r2SCAN meta-GGA gives Pt2Ag5Au5 (space group Pmmm) (+1% uniaxial strain along [010]) a lattice constant a of 4.028 Å, a b of 4.160 Å, a lattice parameter c of 12.19 Å, a density of 15.57 g cm⁻³, a mean nearest-neighbour distance of 2.848 Å and a smallest first-neighbour distance of gold of 2.811 Å.
r2SCAN meta-GGA gives La6Sn3O2 (space group I4/mmm) a lattice constant a of 4.920 Å, a lattice parameter c of 26.54 Å, a density of 6.314 g cm⁻³ and a mean nearest-neighbour distance of 2.723 Å.
r2SCAN meta-GGA predicts that Ag4Zn3 (space group I4/mmm) has a lattice constant a of 2.988 Å, a lattice parameter c of 24.85 Å, a density of 9.394 g cm⁻³ and a mean nearest-neighbour distance of 2.697 Å.
r2SCAN meta-GGA gives Y4SnTe4 (space group C2/m) a lattice constant a of 14.63 Å, a b of 4.380 Å, a lattice parameter c of 10.76 Å, a density of 5.477 g cm⁻³, a mean nearest-neighbour distance of 3.081 Å and an angle between the a and c axes of the conventional cell of 120.1 degrees.
r2SCAN meta-GGA predicts that HfCrN (space group P4/nmm) has a lattice constant a of 3.103 Å, a lattice parameter c of 7.367 Å, a density of 11.45 g cm⁻³ and a mean nearest-neighbour distance of 2.124 Å.
HSE06 hybrid DFT gives Sc2GaF9 (space group P-3m1) (-2.4% [0001] uniaxial strain) a lattice constant a of 5.644 Å, a lattice parameter c of 6.694 Å, a density of 2.974 g cm⁻³, a mean nearest-neighbour distance of 1.941 Å, a smallest first-neighbour distance of scandium of 2.008 Å and a distance from Sc to its farthest first-shell neighbor of 2.023 Å.
r2SCAN meta-GGA predicts that FeCu2Co2Pt4 (space group Cm) has a lattice constant a of 8.330 Å, a b of 3.795 Å, a lattice parameter c of 7.977 Å, a density of 14.89 g cm⁻³, a mean nearest-neighbour distance of 2.595 Å and an angle between the a and c axes of the conventional cell of 107.0 degrees.
r2SCAN meta-GGA gives Ga5AlP5As (space group P3m1) a lattice constant a of 3.870 Å, a lattice parameter c of 19.14 Å, a density of 4.048 g cm⁻³ and a mean nearest-neighbour distance of 2.372 Å.
r2SCAN+rVV10 gives Mo2TiPtSe8 (space group P2/m) (at a pressure of 2 GPa) a lattice constant a of 6.145 Å, a b of 3.469 Å, a lattice parameter c of 11.58 Å, a density of 7.174 g cm⁻³, a mean nearest-neighbour distance of 2.528 Å and an average distance from the Mo site to its 6 nearest neighbors of 2.543 Å.
HSE06 hybrid DFT predicts that InGeP (space group P3m1) (biaxial ε∥ = -1.5%, (0001) plane) has a lattice constant a of 4.050 Å, a lattice parameter c of 10.23 Å, a density of 4.994 g cm⁻³, a mean nearest-neighbour distance of 2.456 Å, a smallest first-neighbour distance of indium of 2.519 Å and a distance from In to its farthest first-shell neighbor of 2.653 Å.
r2SCAN meta-GGA predicts that MgZnSn2P4O16 (space group C2/m) (biaxial ε∥ = +3%, (001) plane) has a lattice constant a of 15.56 Å, a b of 5.433 Å, a lattice parameter c of 7.831 Å, a density of 4.071 g cm⁻³, a mean nearest-neighbour distance of 1.608 Å and a smallest first-neighbour distance of oxygen of 1.490 Å.
r2SCAN meta-GGA predicts that Sn4CSi3 (space group Amm2) has a lattice constant a of 4.070 Å, a b of 8.228 Å, a lattice parameter c of 11.60 Å, a density of 4.882 g cm⁻³, a mean nearest-neighbour distance of 2.322 Å and a smallest first-neighbour distance of carbon of 2.247 Å.